{"formula": "gaseous Mo(PhEt)(CO)2", "case": "name: dicarbonyl(ethylbenzene)molybdenum", "xc": "ωB97X-D3(BJ)", "shortest Mo-C distance (center to ligand) [Å]": 1.986, "longest Mo-C distance (center to ligand) [Å]": 2.306, "C-Mo-C angle [degrees]": 89, "smallest C-Mo-PhEt angle [degrees]": 124, "largest C-Mo-PhEt angle [degrees]": 125}
{"formula": "gaseous MoCp2Br⁻", "case": "singlet, anion of: bromobis(cyclopentadienyl)molybdenum", "xc": "ωB97X-D3(BJ)", "shortest Mo-C distance (center to ligand) [Å]": 2.210, "longest Mo-C distance (center to ligand) [Å]": 2.304, "Mo-Br distance [Å]": 2.686, "Br-Mo-Cp angle [degrees]": 107, "Cp-Mo-Cp angle [degrees]": 146}
{"formula": "gaseous MoCpH(CO)⁻", "case": "doublet, anion of: carbonyl(cyclopentadienyl)hydridomolybdenum", "xc": "ωB97X-D3(BJ)", "remark": "a ground state's spin is unsure", "shortest Mo-C distance (center to ligand) [Å]": 1.892, "longest Mo-C distance (center to ligand) [Å]": 2.404, "Mo-H distance (center to ligand) [Å]": 1.834, "C-Mo-Cp angle [degrees]": 120, "C-Mo-H angle [degrees]": 105, "Cp-Mo-H angle [degrees]": 134}